TaW₇ (#166), neutral missing W atom (site 3 of 3), 32-atom supercell, W-rich conditions by TM (remark: doubtful: it includes the strain energy of another functional's geometry) -> defect formation enthalpy ΔH_f 4.73 eV